First-principles data

With r2SCAN+rVV10, we obtain for ordered Si0.75Ge0.25C (space group Pm-3m, No. 221) an energy of mixing from GeC and SiC in the Fm-3m structure of 71.73 meV/atom.

With MACE-MPA-0 (machine-learned potential), we obtain for ordered Si0.25Ge0.75C (space group Pm-3m, No. 221) (remark: doubtful: the cell and its end members may not have kept one structure) an energy of mixing from GeC and SiC in the Fm-3m structure of 35.89 meV/atom.